{"compound": "monoclinic Ga2MnBr4Cl4", "space_group": "C2/m, no. 12", "method": "r²SCAN+U+rVV10", "m_e* [mₑ]": 0.57}
{"compound": "triclinic C8H12Cl2N4Zn", "space_group": "P-1, no. 2", "method": "r²SCAN+rVV10", "m_e* [mₑ]": 3.40}
{"compound": "monoclinic PtPbBr6", "space_group": "C2/c, no. 15", "method": "r²SCAN+rVV10", "m_e* [mₑ]": 1.40}
{"compound": "trigonal CoCdCaF6", "space_group": "P-31c, no. 163", "method": "r²SCAN+U", "m_e* [mₑ]": 0.56}
{"compound": "Cs3Pb2Br7", "space_group": "I4/mmm", "method": "r²SCAN+rVV10", "m_e* [mₑ]": 0.32}
{"compound": "ZrS2I2", "space_group": "P-1", "method": "r²SCAN+rVV10", "m_e* [mₑ]": 3.00}
{"compound": "tetragonal LaKSe4", "space_group": "P4/nbm, no. 125", "method": "r²SCAN+rVV10", "m_e* [mₑ]": 0.55}
{"compound": "monoclinic Cu3O2F2", "space_group": "P21/c, no. 14", "method": "r2SCAN", "m_e* [mₑ]": 7.60}
{"compound": "rhombohedral TbH2I", "space_group": "R-3m, no. 166", "method": "r²SCAN+rVV10", "m_e* [mₑ]": 1.20}
{"compound": "tetragonal V2KCs2F7", "space_group": "I4/mmm, no. 139", "method": "r²SCAN+U", "m_e* [mₑ]": 0.51}
{"compound": "monoclinic NiCuGe2O6", "space_group": "C2/c, no. 15", "method": "r²SCAN+U", "m_e* [mₑ]": 8.50}
{"compound": "trigonal PtNi3Tl2Se6", "space_group": "P-3m1, no. 164", "method": "r2SCAN", "m_e* [mₑ]": 0.45}